Simulation summary

r2SCAN meta-GGA gives orthorhombic Li2Nd2Ge3 [Cmcm] a product of resistivity and electron mean free path along the least favourable axis of 123 ×10⁻¹⁶ Ω m².